compound, space group, method, shear modulus μ [GPa], elastic modulus [GPa]
Ca2Sc3Ge4, #62, r2SCAN, 42, 105